Compound  Space group  Case  observed  Functional  Share of the lattice thermal conductivity that is tunnelling between modes at 300 K by the Boltzmann equation in a learned potential [%]  Share of the heat-carrying phonons' scattering that is by four-phonon collisions at 300 K by the Boltzmann equation in a learned potential [%]  Free path beyond which half of the heat is carried at 300 K by the Boltzmann equation in a learned potential [nm]  Lattice thermal conductivity along a at 300 K by the Boltzmann equation in a learned potential [W/(m K)]  Lattice thermal conductivity along b at 300 K by the Boltzmann equation in a learned potential [W/(m K)]  Lattice thermal conductivity along c at 300 K by the Boltzmann equation in a learned potential [W/(m K)]
Cs2AlBi2  Pnma  temperature: 300  -  Boltzmann equation in PET-MAD, on a structure that the potential relaxed and DFT didn't  24.33  20.8  9.6  0.20  0.19  0.34
cubic WYRaRbO₆  F-43m  temperature: 300  -  Boltzmann equation in PET-MAD, on a structure that the potential relaxed and DFT didn't  7.30  6.7  12.7  2.98  2.98  2.98
BeTa2SiO8  I-4m2  temperature: 300  -  Boltzmann equation in PET-MAD, on a structure that the potential relaxed and DFT didn't  2.81  4.1  57.8  14.52  14.52  15.30
orthorhombic Sr₁₀KGeSb₉  Iba2  temperature: 300  -  Boltzmann equation in PET-MAD, on a structure that the potential relaxed and DFT didn't  47.38  9.7  13.2  0.42  0.40  0.41
orthorhombic Be₂ZnO₃  Cmc2₁  temperature: 300  -  Boltzmann equation in PET-MAD, on a structure that the potential relaxed and DFT didn't  1.34  4.4  183.9  24.04  30.82  31.13
orthorhombic Mn₂TlO₅  Pbam  temperature: 300  -  Boltzmann equation in PET-OMat, on a structure that the potential relaxed and DFT didn't  16.95  9.5  7.8  2.09  2.42  3.52
cubic Y₂CTe  Fd-3m  temperature: 300  -  Boltzmann equation in PET-MAD, on a structure that the potential relaxed and DFT didn't  14.50  7.4  24.3  2.18  2.18  2.18
trigonal AlInAgCsTe₄  P3₁  temperature: 300  -  Boltzmann equation in PET-MAD, on a structure that the potential relaxed and DFT didn't  21.00  10.0  44.0  0.60  0.60  0.62
Co2Sn3Te2Se  P-1  temperature: 300  -  Boltzmann equation in PET-MAD, on a structure that the potential relaxed and DFT didn't  3.60  3.7  160.5  4.96  4.14  5.45
KZn2ScO4  R-3m  temperature: 300  -  Boltzmann equation in PET-MAD, on a structure that the potential relaxed and DFT didn't  2.09  7.3  26.9  17.39  17.39  5.33
TlMgBO3  P213  temperature: 300  -  Boltzmann equation in PET-MAD, on a structure that the potential relaxed and DFT didn't  28.35  15.2  20.7  1.24  1.24  1.24
PbHfGe2Te6  R3  temperature: 300  -  Boltzmann equation in PET-MAD, on a structure that the potential relaxed and DFT didn't  2.00  8.0  62.1  3.00  3.00  0.61
Zn2Mo3O8  P63mc  temperature: 300  -  Boltzmann equation in PET-MAD, on a structure that the potential relaxed and DFT didn't  3.24  4.0  53.9  10.76  10.76  6.13
monoclinic AuSbTe  C2/c  temperature: 300  -  Boltzmann equation in PET-MAD, on a structure that the potential relaxed and DFT didn't  5.06  16.7  22.4  1.66  0.62  1.86
Ca2BN2Cl  R-3m  temperature: 300  -  Boltzmann equation in PET-MAD, on a structure that the potential relaxed and DFT didn't  1.97  23.0  15.8  8.28  8.28  5.10
cubic ruthenium ditelluride (RuTe₂)  Pa-3  temperature: 300  -  Boltzmann equation in PET-MAD, on a structure that the potential relaxed and DFT didn't  1.70  7.4  51.1  13.65  13.65  13.65
tetragonal Cu₂CaO₄  I4₁/a  temperature: 300  -  Boltzmann equation in PET-MAD, on a structure that the potential relaxed and DFT didn't  2.44  4.0  50.7  12.93  12.93  15.51
cubic NiFeSb₆  Pn-3  temperature: 300, grain: 50  Fe0.5Ni0.5Sb3 (alloy, skutterudite, Im-3): thermal conductivity 3 W/(m K) (lattice part, approximate)  Boltzmann equation in PET-MAD, on a structure that the potential relaxed and DFT didn't  2.21  2.8  156.4  6.80  6.80  6.80
monoclinic MgCu₂F₆  P2₁/c  temperature: 300  -  Boltzmann equation in PET-MAD, on a structure that the potential relaxed and DFT didn't  21.53  11.5  10.2  3.33  3.30  2.95
cubic Rh₂MgO₄  Fd-3m  temperature: 300  -  Boltzmann equation in PET-MAD, on a structure that the potential relaxed and DFT didn't  1.01  2.7  175.6  52.53  52.53  52.53
PbCu2O2  I41/acd  temperature: 300  -  Boltzmann equation in PET-MAD, on a structure that the potential relaxed and DFT didn't  32.14  17.4  10.8  0.73  0.73  0.56
MgSiN2  Pna21  temperature: 300  -  Boltzmann equation in PET-MAD, on a structure that the potential relaxed and DFT didn't  0.66  2.0  181.2  47.62  51.20  51.71
monoclinic lanthanum orthoborate (LaBO₃)  P2₁/m  temperature: 300  -  Boltzmann equation in PET-MAD, on a structure that the potential relaxed and DFT didn't  33.00  9.0  13.3  1.39  1.48  1.07
CsNaCaI4  Pnma  temperature: 300  -  Boltzmann equation in PET-MAD, on a structure that the potential relaxed and DFT didn't  28.00  15.0  5.2  0.27  0.61  0.22
hexagonal platinous sulfide (PtS)  P6₂22  temperature: 300  -  Boltzmann equation in PET-MAD, on a structure that the potential relaxed and DFT didn't  0.46  13.4  95.0  32.26  32.26  28.62
monoclinic Be₂ZnS₃  Cc  temperature: 300  -  Boltzmann equation in PET-MAD, on a structure that the potential relaxed and DFT didn't  0.80  4.6  202.0  20.49  17.74  21.54
LuHfZr4GeTaO16  P2221  temperature: 300  -  Boltzmann equation in PET-MAD, on a structure that the potential relaxed and DFT didn't  34.56  6.6  6.7  2.62  1.46  1.94
tetragonal WNiCu₂Se₄  P-42m  temperature: 300  -  Boltzmann equation in PET-MAD, on a structure that the potential relaxed and DFT didn't  1.19  7.9  119.1  6.06  6.06  5.84
tetragonal SnAl₂ZnN₄  P-42m  temperature: 300, grain: 20  -  Boltzmann equation in PET-MAD, on a structure that the potential relaxed and DFT didn't  0.16  2.8  253.8  82.22  82.22  66.11
orthorhombic InKSb₄  Pnma  temperature: 300  -  Boltzmann equation in PET-MAD, on a structure that the potential relaxed and DFT didn't  6.79  13.6  14.6  0.58  2.19  0.48
orthorhombic Pt₃MnO₆  Cmmm  temperature: 300  -  Boltzmann equation in PET-OMat, on a structure that the potential relaxed and DFT didn't  0.51  6.0  119.2  31.34  22.70  40.39
tetragonal Be₆CuBSe₈  P-42m  temperature: 300  -  Boltzmann equation in PET-MAD, on a structure that the potential relaxed and DFT didn't  0.71  6.2  187.5  25.19  25.19  20.61